Task: estimate the PBEsol on HSE06 geometries result for the vacancy-Li pair (VN–LiAl) in aluminium nitride (charge 0, spin 1/2, about Cs symmetry, nucleus: N with 4 Al at 1.85 to 1.91 Å, 1.85 Å from the atom with the most spin, mean of 2 alike, the lower in isotropic coupling's size of 2 such).
Answer: isotropic ¹⁴N hyperfine coupling a 4.88 MHz, axial ¹⁴N hyperfine coupling b (A∥ = a + 2b) 1.43 MHz, quadrupole coupling eQVzz/h of ¹⁴N 0.45 MHz and net spin on the atom (in its Voronoi cell) 0.028 electrons

Task: estimate the r2SCAN on HSE06 geometries result for the Li-In pair (LiGa–InGa) in gallium mononitride (charge -1, spin 1/2, about Cs symmetry, nucleus: N with 2 Ga at 1.88 Å, 1 Li at 1.95 Å and 1 In at 2.08 Å, 3.24 Å from the atom with the most spin) (remark: in a test radical the isotropic part was over 25% off the all-electron value).
Answer: isotropic ¹⁴N hyperfine coupling a 7.26 MHz and axial ¹⁴N hyperfine coupling b (A∥ = a + 2b) 3.50 MHz